Compound, Symmetry, Case, Theory, Remark, γ_surf [J/m²]
Mg₃La₃Au₂In, P-62m, "(10-10) surface, 19.6 Å thick film", DFT (PBEsol), -, 1.1
LaNb₂Al₄, I4/mmm, "(100) surface, 10.5 Å thick film", SG4, doubtful: it includes the strain energy of another functional's geometry, 1.8
MgZn2S2Se, Imm2, "(010) surface, 11.8 Å film", SOGGA, -, 0.5
YSc₂Hf₃N₆, C2/m, "(010) surface, 14.4 Å thick film", DFT (r2SCAN), -, 3.1
NP-LaPdSn, -, "(001) surface, 7.9 Å thick film", DFT (r2SCAN), -, 1.2
ZrInSeS, R3m, "(11-20) surface, 7.2 Å thick film", SCAN+rVV10, doubtful: it includes the strain energy of another functional's geometry, 0.7
AuAg₄, I4/m, "(110) surface, 13.6 Å thick film", hybrid DFT (HSE06), doubtful: it includes the strain energy of another functional's geometry, 0.9
Pt6Ag5, C2/m, "(100) surface, 7.4 Å film", vdW-DF-C09, doubtful: it includes the strain energy of another functional's geometry, 2.3
WTiSiC3, P3m1, "(11-20) surface, 7.9 Å film", r2SCAN+SOC, doubtful: it includes the strain energy of another functional's geometry, 2.0
Mg4IrCu2, R-3m, "(0001) surface, 21.1 Å film", DFT (PBEsol), -, 0.9
Nb2VWC3, R3m, "(11-20) surface, 6.1 Å film", optB88-vdW, doubtful: it includes the strain energy of another functional's geometry, 3.0
NiCu2Zn3, P4/mmm, "(110) surface, 3.7 Å film", DFT (r2SCAN), -, 1.5
AuAg₈, I4/mmm, "(110) surface, 18.2 Å thick film", PET-OMat-S (machine-learned potential), -, 0.8
Au₄In₂Sb, R-3m, "(10-11) surface, 15.6 Å thick film", DFT (r2SCAN), -, 0.5
ZrAu, P4/mmm, "(110) surface, 10.7 Å film", MACE-MPA-0 (machine-learned potential), -, 1.4
W₂Fe₃P, P6₃/mmc, "(10-10) surface, 8.2 Å thick film", hybrid DFT (HSE06), doubtful: it includes the strain energy of another functional's geometry, 2.9
Ta₅Cu₄Ge₄, I4/m, "(101) surface, 10.3 Å thick film", HSE12s, doubtful: it includes the strain energy of another functional's geometry, 2.4
Hg₃Se₂Te, Cc, "(010) surface, 6.7 Å thick film", Stillinger-Weber (force field), -, 0.5
Sc₃O, R-3c, "(10-10) surface, 8.1 Å thick film", DFT (LDA), doubtful: it includes the strain energy of another functional's geometry, 1.5
Ta₃V₂C₅, C2/m, "(100) surface, 4.4 Å thick film", DFT (r2SCAN), -, 3.7
LiRhSe₂, P-3m1, "(10-10) surface, 9.8 Å thick film", DFT (PBEsol), -, 0.9
VOF, Pnma, "(100) surface, 10.5 Å thick film", DFT (r2SCAN), -, 0.8
Ti₂RhN, R-3m, "(11-20) surface, 4.4 Å thick film", DFT (r2SCAN), -, 2.5
Gd2B3C2, Cmmm, "(010) surface, 20.5 Å film", hybrid DFT (HSE06), doubtful: it includes the strain energy of another functional's geometry, 3.2